DFT results

YCu$_{5}$S$_{4}$ (P2/c) was studied in r²SCAN+rVV10, where its density ρ equals 5.34 g/cm3, its E$_{hull}$ (compound itself excluded from the hull) equals 28 meV/atom and its cohesive energy equals 4.49 eV atom⁻¹.

ScVWO$_{7}$ (R$\bar{3}$m) was studied in r²SCAN+rVV10, where its density ρ equals 4.52 g/cm3, its E$_{hull}$ (compound itself excluded from the hull) equals 94 meV/atom and its cohesive energy equals 6.50 eV atom⁻¹.

LuFeCo (Imma) was studied in r2SCAN, where its density ρ equals 10.50 g/cm3, its E$_{hull}$ (compound itself excluded from the hull) equals -3 meV/atom, its cohesive energy equals 4.73 eV atom⁻¹ and its electronic DOS g(E$_{F}$) equals 0.49 per eV per atom.

Hf$_{2}$Te$_{5}$ (P2$_{1}$/m) was studied in r²SCAN+rVV10, where its density ρ equals 7.75 g/cm3, its E$_{hull}$ (compound itself excluded from the hull) equals 17 meV/atom, its cohesive energy equals 4.53 eV atom⁻¹ and its electronic DOS g(E$_{F}$) equals 0.05 per eV per atom.

Within r²SCAN+rVV10, Au$_{3}$IrOF$_{4}$ (P1) is found to have a density ρ of 11.61 g/cm3, an E$_{hull}$ (compound itself excluded from the hull) of 29 meV/atom, a cohesive energy of 3.78 eV atom⁻¹ and an electronic DOS g(E$_{F}$) of 0.25 per eV per atom.

Within r2SCAN, SiB$_{2}$O$_{5}$ (Pbam) is found to have a density ρ of 3.55 g/cm3, an E$_{hull}$ (compound itself excluded from the hull) of 146 meV/atom and a cohesive energy of 6.48 eV atom⁻¹.

Within r2SCAN, zinc-blende tin monocarbide (F$\bar{4}$3m) is found to have a density ρ of 6.75 g/cm3 and a cohesive energy of 4.68 eV atom⁻¹.

trivanadium heptaoxide (I4/mmm) was studied in r2SCAN, where its density ρ equals 3.80 g/cm3, its E$_{hull}$ (compound itself excluded from the hull) equals 3 meV/atom, its cohesive energy equals 5.92 eV atom⁻¹ and its electronic DOS g(E$_{F}$) equals 0.11 per eV per atom. Experimentally, V3O7 (C2/c) has a density of 3.61 g/cm³.